Simulation summary

HSE06+D3(BJ) gives HfTaTi2Se8 (C2/m) a near-Fermi-level density of states (DOS, window half-width ≈ 0.4 eV) of 0.256 states/eV per atom.
LAK predicts that the point defect In_Pd^0 in Pd3In (P6_3/mmc) (24-atom cell) has a near-Fermi-level density of states (DOS, window half-width ≈ 0.4 eV) of 0.366 states/eV per atom.
HSE06 predicts that the point defect H_i^0 in Ba2ScSnO6 (Fm-3m) (30-atom cell) has a near-Fermi-level density of states (DOS, window half-width ≈ 0.4 eV) of 0.485 states/eV per atom.
PBEsol gives SrCaHf2Sb4 (P2/m) a near-Fermi-level density of states (DOS, window half-width ≈ 0.4 eV) of 0.259 states/eV per atom and a ΔH_mix relative to CaHfSb2 (R-3m) and SrHfSb2 (R-3m) of 5.617 meV atom⁻¹.
HSE06 predicts that La3Rh2In2Ga (Amm2) has a near-Fermi-level density of states (DOS, window half-width ≈ 0.4 eV) of 0.587 states/eV per atom, a modulus of rigidity (Hill average) of 23.19 GPa, an isotropic Young's modulus in the Voigt–Reuss–Hill (VRH) scheme of 61.72 GPa, a highest Γ-point phonon frequency of the simulation cell of 165.9 cm⁻¹, a ΔH_mix relative to La3Rh2In3 (P-62m) and La3Rh2Ga3 (P-62m) of -3.034 meV atom⁻¹ and an isotropic Poisson ratio (VRH) of 0.331.
PBEsol predicts that a neutral vanadium-on-silicon antisite (6-fold site) in TaVSi (P-62m) (27-atom cell) has a near-Fermi-level density of states (DOS, window half-width ≈ 0.4 eV) of 0.823 states/eV per atom, a M_tot per cell of 0.001 μ_B and a maximum site-projected spin moment of 0.000 μ_B.
LDA predicts that the point defect Va_Se^0 (next to 1 Ga and 3 Mn) in Mn3GaVSe8 (R3m) (26-atom cell) has a near-Fermi-level density of states (DOS, window half-width ≈ 0.4 eV) of 0.530 states/eV per atom, a degree of spin polarisation around E_F of 55.78 %, a M_tot per cell of 25.61 μ_B and a maximum site-projected spin moment of 4.027 μ_B.
PBEsol gives the point defect B_C (site 2 of 3) in Ti3VAl2C2 (P-3m1) (8.33% B) a near-Fermi-level density of states (DOS, window half-width ≈ 0.4 eV) of 0.451 states/eV per atom.